[PBE+D3(BJ)] TiPI (#156), 2D slab, 1-layer: mean NN distance = 2.566 angstrom, thickness between the outermost atoms = 3.096 angstrom, lattice constant a = 3.673 angstrom
[HSE06 hybrid DFT] AlBN2 (Pmc21), (010) surface, 20.1 Å film: calculated direct band gap = 3.365 eV
[PBE+D3] InGaN2 (Pmc21), (010) surface, 5.8 Å film (remark: doubtful: it includes the strain energy of another functional's geometry): γ_surf = 1.61 J/m2
[optB86b-vdW] B19 TiPd (#51), (110) slab, 9.6 Å slab: work function Φ = 4.31 eV
[HSE06 hybrid DFT] Al2NP (R3m), (11-20) surface, 6.9 Å film: calculated energy band gap = 2.22 eV
[GGA-PBE] delafossite CuInO2 (R-3m), (10-10) surface, 3.9 Å film: work function Φ = 5.57 eV
[PBE+D3(BJ)] InAlPAs (#160), (11-20) slab, 10.3 Å slab: calculated direct band gap = 1.155 eV
[SevenNet-0 (machine-learned potential)] Ni2CuZn (Fm-3m), neutral Ni-on-Cu antisite, 32-atom cell, from the pure elements: E_f = 0.05 eV
[GGA-PBEsol] La2BC3 (#38) (remark: doubtful: the cell and its end members may not have kept one structure): energy relative to the composition-weighted average of LaC2 and LaB2 in their I4/mmm forms = -20.00 meV per atom
[GGA-PBE] IrCu2 (#164), neutral nitrogen in an interstitial position (N_i), -1.5% biaxial strain in the (0001) plane (cubic {111}), 27-atom supercell: maximum atomic displacement in the host lattice = 0.139 angstrom
[PBE+D3(BJ)] AsPS3 (#14): calculated width of the largest electronic gap close to EF = 1.601 eV, calculated gap between the highest occupied and lowest unoccupied levels = 1.601 eV
[SevenNet-l3i5 (machine-learned potential)] wurtzite aluminum phosphide: average volume per atom = 20.9 A^3/atom